Computed values

Fe17Rb13O32 in I-4 by hybrid DFT (HSE06) -> formation energy per atom -1.72 eV/atom